Computed values

r²SCAN molecular dynamics gives the recoil ejection of SiCl3 from the surface of α-quartz SiO₂(0001), geminal silanol density 9.7 nm⁻², OH-to-Cl conversion 9.7 nm⁻² (individual trajectory after a 15.58 eV surface-normal kick toward the vacuum on SiCl₃ as a whole, linked to the slab by 1 Si–O bond, its Si located 1.94 Å below the uppermost atom, 1.44 nm² cell at 0 K) a magnetic moment summed over the atomic spheres of the SiCl₃ at 12.5 fs of 0.00 Bohr magnetons, a magnetic moment summed over the atomic spheres of the SiCl₃ at 24.04 fs of 0.00 Bohr magnetons, a magnetic moment summed over the atomic spheres of the SiCl₃ at 36.37 fs of 0.00 Bohr magnetons, a magnetic moment summed over the atomic spheres of the SiCl₃ at 52.99 fs of 0.00 Bohr magnetons, a magnetic moment summed over the atomic spheres of the SiCl₃ at 72.79 fs of 0.00 Bohr magnetons and a magnetic moment summed over the atomic spheres of the SiCl₃ at 111.79 fs of 0.00 Bohr magnetons.